melt-quenched amorphous Ge$_{17}$Te$_9$Se$_{74}$ (at.%) by r2SCAN with HSE06's shift (remark: a learned potential made the glass; this method failed a lab check: Tauc gap, between like materials) -> theoretical Tauc gap 1.43 eV
amorphous Al55Hf18La16Ti11 oxide by r2SCAN with HSE06's shift (remark: a learned potential made the glass) -> theoretical Tauc gap 4.63 eV, n(633 nm) 1.919
amorphous Si88Zr12 oxide by r2SCAN with HSE06's shift (remark: a learned potential made the glass) -> theoretical Tauc gap 6.54 eV, n(633 nm) 1.512
amorphous Al82Ti13Ta5 oxide by r2SCAN with HSE06's shift (remark: a learned potential made the glass) -> theoretical Tauc gap 4.35 eV, n(633 nm) 1.827
melt-quenched amorphous SnO$_2$–SiO$_2$–WO$_3$ (57 mol% SnO$_2$, 25 mol% SiO$_2$, 18 mol% WO$_3$) by r2SCAN with HSE06's shift (remark: a learned potential made the glass) -> theoretical Tauc gap 3.84 eV, n(633 nm) 1.885
melt-quenched amorphous Al$_2$O$_3$-La$_2$O$_3$ (molar ratio 54:46) by r2SCAN with HSE06's shift (remark: a learned potential made the glass) -> theoretical Tauc gap 5.67 eV, n(633 nm) 1.873
melt-quenched amorphous HfO$_2$–ZrO$_2$–La$_2$O$_3$ (85.1 mol% HfO$_2$, 12.3 mol% ZrO$_2$, 2.6 mol% La$_2$O$_3$) by r2SCAN with HSE06's shift (remark: a learned potential made the glass) -> theoretical Tauc gap 5.36 eV, n(633 nm) 2.109
amorphous Ga30As14Ge8Se48 by r2SCAN with HSE06's shift (remark: a learned potential made the glass; this method failed a lab check: Tauc gap, between like materials) -> theoretical Tauc gap 1.37 eV
melt-quenched amorphous AlO$_{0.6}$N$_{0.6}$ by r2SCAN with HSE06's shift (remark: a learned potential made the glass) -> theoretical Tauc gap 4.04 eV, n(633 nm) 1.897
melt-quenched amorphous Hf$_{0.79}$Y$_{0.21}$O$_{1.68}$N$_{0.15}$ by r2SCAN with HSE06's shift (remark: a learned potential made the glass) -> theoretical Tauc gap 4.35 eV, n(633 nm) 2.127
amorphous Sb40Se35Te25 by r2SCAN with HSE06's shift (remark: a learned potential made the glass; this method failed a lab check: Tauc gap, between like materials) -> theoretical Tauc gap 0.924 eV
amorphous Al80Ba10Ti10 oxide by r2SCAN with HSE06's shift (remark: a learned potential made the glass) -> theoretical Tauc gap 4.23 eV, n(633 nm) 1.752
melt-quenched amorphous Al$_{0.73}$Hf$_{0.27}$O$_{0.72}$N$_{0.61}$ by r2SCAN with HSE06's shift (remark: a learned potential made the glass) -> theoretical Tauc gap 4.16 eV, n(633 nm) 2.068
melt-quenched amorphous Ge$_7$Se$_{69}$S$_{24}$ (at.%) by r2SCAN with HSE06's shift (remark: a learned potential made the glass; this method failed a lab check: Tauc gap, between like materials) -> theoretical Tauc gap 1.75 eV
melt-quenched amorphous As$_5$Te$_9$Se$_{86}$ (at.%) by r2SCAN with HSE06's shift (remark: a learned potential made the glass; this method failed a lab check: Tauc gap, between like materials) -> theoretical Tauc gap 1.29 eV
melt-quenched amorphous Si$_{0.57}$Mg$_{0.43}$O$_{0.74}$N$_{0.56}$ by r2SCAN with HSE06's shift (remark: a learned potential made the glass) -> theoretical Tauc gap 4.91 eV, n(633 nm) 1.772
melt-quenched amorphous Nb$_2$O$_5$–WO$_3$–TiO$_2$–SiO$_2$ (34.2 mol% Nb$_2$O$_5$, 29.5 mol% WO$_3$, 26.8 mol% TiO$_2$, 9.4 mol% SiO$_2$) by r2SCAN with HSE06's shift (remark: a learned potential made the glass) -> theoretical Tauc gap 4.10 eV
melt-quenched amorphous ZrO$_2$–La$_2$O$_3$–Y$_2$O$_3$ (76.5 mol% ZrO$_2$, 12.3 mol% La$_2$O$_3$, 11.1 mol% Y$_2$O$_3$) by r2SCAN with HSE06's shift (remark: a learned potential made the glass) -> theoretical Tauc gap 5.13 eV, n(633 nm) 2.112
amorphous Hf73Ti19Sc8 oxide by r2SCAN with HSE06's shift (remark: a learned potential made the glass) -> theoretical Tauc gap 4.39 eV, n(633 nm) 2.153
amorphous Zr45Sr33Al17La5 oxynitride with 38% N by r2SCAN with HSE06's shift (remark: a learned potential made the glass) -> theoretical Tauc gap 3.38 eV, n(633 nm) 2.170
melt-quenched amorphous Ge$_{24}$Te$_{30}$S$_{46}$ (at.%) by r2SCAN with HSE06's shift (remark: a learned potential made the glass; this method failed a lab check: Tauc gap, between like materials) -> theoretical Tauc gap 1.16 eV
melt-quenched amorphous Sn$_{11}$In$_7$Te$_6$Se$_{76}$ (at.%) by r2SCAN with HSE06's shift (remark: a learned potential made the glass; this method failed a lab check: Tauc gap, between like materials) -> theoretical Tauc gap 1.14 eV
melt-quenched amorphous Ge$_{24}$As$_{38}$Te$_{38}$ (at.%) by r2SCAN with HSE06's shift (remark: a learned potential made the glass; this method failed a lab check: Tauc gap, between like materials) -> theoretical Tauc gap 0.695 eV
melt-quenched amorphous SnO$_2$–Al$_2$O$_3$–Ga$_2$O$_3$ (73.4 mol% SnO$_2$, 19.6 mol% Al$_2$O$_3$, 7 mol% Ga$_2$O$_3$) by r2SCAN with HSE06's shift (remark: a learned potential made the glass) -> theoretical Tauc gap 2.96 eV, n(633 nm) 1.937